| Formula | Symmetry | Case | Method | Remark | Specific surface energy [J/m2] |
|---|---|---|---|---|---|
| Pd2Al | No. 139 | (101) face, 14.1 Å thin film | r²SCAN+rVV10 | - | 2.1 |
| Ti4Ru5Ge | P4/mmm | (101) surface, 9.0 Å film | r²SCAN | - | 2.9 |
| Pd2AgCu3 | No. 123 | (101) face, 5.7 Å thin film | TM | doubtful: it includes the strain energy of another functional's geometry | 2.0 |
| YRh2Zn4 | No. 136 | (100) face, 11.0 Å thin film | HSE06 | doubtful: it includes the strain energy of another functional's geometry | 1.5 |
| Nb5Al | Cmmm | (010) surface, 20.4 Å film | r²SCAN+SOC | doubtful: it includes the strain energy of another functional's geometry | 2.5 |
| BaAg2Bi2 | P4/nmm | (100) surface, 4.9 Å film | SevenNet-0 (machine-learned potential) | - | 0.3 |
| TiTaCu | P4/nmm | (100) surface, 9.5 Å film | MACE-MPA-0 (machine-learned potential) | - | 2.0 |
| Ga3N2P | No. 36 | (110) face, 10.2 Å thin film | LDA | doubtful: it includes the strain energy of another functional's geometry | 1.3 |
| PtCu3 | No. 194 | (0001) face, 10.6 Å thin film | MACE-MPA-0 (machine-learned potential) | - | 1.3 |
| Y4ScAg5 | No. 123 | (110) face, 7.4 Å thin film | r²SCAN | - | 1.1 |
| LaCu2F6 | No. 12 | (110) face, 3.7 Å thin film | WC | doubtful: it includes the strain energy of another functional's geometry | 0.3 |
| LaScPd2Ga2 | P-3m1 | (10-10) surface, 3.8 Å film | PET-MAD-S 1.6 (machine-learned potential) | - | 1.5 |
| WPtNi2 | No. 119 | (100) face, 7.3 Å thin film | MACE-MPA-0 (machine-learned potential) | - | 2.5 |
| RbAuSeS2 | No. 15 | (100) face, 12.1 Å thin film | PBEsol | - | 0.2 |
| HfNbCoSi2 | No. 12 | (010) face, 7.6 Å thin film | r²SCAN | - | 2.6 |
| Pb3S2Br2 | No. 12 | (110) face, 8.0 Å thin film | sX-LDA | doubtful: it includes the strain energy of another functional's geometry | 0.3 |